First-principles data

[rev-vdW-DF2] F diffusion toward the bulk at the Si-terminated Mo3Si(110) surface, most weakly bound F adatom at a coverage of 10.3 atoms/nm² (7 per cell), the rest remaining adsorbed, from its most stable surface site to its most stable subsurface site within 2.15 Å of the surface (remark: not checked against measurements; metastable, as a structure with another adatom moved lies lower; the saddle leads to a state with another adatom moved): energy barrier for the entire pathway, neglecting zero-point vibrational energy = 5.04 eV, change in the energy barrier on including zero-point energy = 0 eV, frequency prefactor evaluated at 300 °C = 2.3e+12 s⁻¹
[hybrid DFT (HSE06)] 4H-SiC, defect pair of antisite silicon on the carbon sublattice and magnesium replacing silicon, on the quasi-cubic site of C and the quasi-cubic site of Si, net spin 1 μB at charge +3 and 2 μB at charge +2 (remark: it has rearranged away from the named sites; one charge is never the lowest (negative U)): (+3/+2) CTL above the VBM = 1.24 eV, (+3/+2) CTL below the CBM = 1.90 eV